First-principles data

bare Cu(111), surface Cu atom (bonded to 9 Cu, and to O of the adsorbate; 0.1 Å above the adsorbate-free surface's top heavy atom) beside intact adsorbed MeSO3H, coverage 1.14 per nm²
functional: RPBE ΔSCF on r²SCAN+rVV10 geometries
remark: its lab check passed, but had no case like this
core-level Cu 2p3/2 binding energy (from the Fermi level, calibrated to one measured line): 932.42 eV
core-level Cu 2p3/2 binding-energy shift (relative to the substrate's own line): -0.39 eV